Calculated properties

crystal; symmetry; theory; volume [Å³/atom]
BiCuPdS₃ (bismuth copper palladium sulfide); P2₁2₁2₁; DFT (r2SCAN); 20.4